Formula  Space group  Method  Remark  Vickers hardness (empirical model) [GPa]  Polycrystalline longitudinal sound velocity [km/s]  Isotropic aggregate V_S [km/s]  θ_D from the mean sound velocity [K]
Ge3C  Imm2  r2SCAN  -  11.78  6.107  3.731  476.7
Al4SiGe3P4  Cm  HSE06  -  7.935  7.055  4.104  489.9
GaAl3Sb3As  Pmm2  PBEsol  -  4.737  4.688  2.648  290.8
GaB4AsP3Sb  P1  PBEsol  -  16.09  7.678  4.812  646.7
B6AsP3Sb2  P1  PBEsol  -  18.81  7.980  5.092  696.0
Sn5GeSi3C3  Cm  PBEsol  doubtful: it relaxed to a cell whose proportions differ from the given one's by over 8%  6.872  5.190  2.915  353.9
In2GaAlSbP3  P1  PBEsol  -  5.298  4.993  2.772  316.1
AlGaPSb  Cc  PBEsol  -  5.782  5.253  2.988  342.1
B4As3P  P-43m  r2SCAN  -  21.93  8.526  5.549  767.3
zinc-blende SiGe  F-43m  PET-OMAD-S (machine-learned potential)  -  7.016  5.928  3.432  409.8
B4AsP3  Cm  PBEsol  -  23.23  10.05  6.503  926.8
In2Ga2AlAs2P3  Cm  PBEsol  -  5.871  5.185  2.912  338.6
Sn7C  P-43m  r2SCAN  -  3.487  3.764  1.981  212.9
Si7C5  P31m  PBEsol  -  21.61  11.11  6.856  992.7
InAlB2Sb3P  Pmm2  PBEsol  -  5.068  4.660  2.525  299.1
Al3In2P4Sb  P1  PBEsol  -  5.495  5.555  3.062  353.2
AlB2AsPSb  Cm  HISS  -  12.78  7.103  4.359  555.3
In2GaAlSb3As  P1  HISS  -  5.079  4.376  2.504  267.6
Sn2Ge4Si3C3  P1  PBEsol  doubtful: it relaxed to a cell whose proportions differ from the given one's by over 8%  7.255  5.539  3.095  392.3
B6SbP5  P31m  PBEsol  -  22.02  9.610  6.191  873.7
Al4N3P  P-43m  PET-OMat-S (machine-learned potential)  -  12.48  9.521  5.318  752.5
Al5P2Sb2As  P1  PBEsol  -  5.554  5.756  3.216  369.2
InGa2NPAs  P1  PBEsol  -  6.841  5.211  2.881  358.3
InGa3Al2P4As2  Cm  PBEsol  -  6.484  5.694  3.227  382.0
InGaB2As3Sb  Cm  PBEsol  -  7.109  5.005  2.861  349.0
Ga2Al2AsP2Sb  Cmm2  HISS  -  7.506  5.965  3.469  404.6
In3GaAl2P2As4  P1  PBEsol  -  5.285  4.917  2.727  311.8